Simulation summary

Ni2Si [Pnma, no. 62], Cl replacing Si | GGA-PBEsol (remark: not checked against measurements) | formation energy above that of the most favorable Cl site, at the Ni-rich extreme where the formation energy of a native defect falls to zero: 0.00 eV | formation energy above that of the most favorable Cl site, at the Si-rich extreme where the formation energy of a native defect falls to zero: 0.72 eV | formation energy above that of the most favorable Cl site, for chemical potentials at the middle of their allowed range: 0.00 eV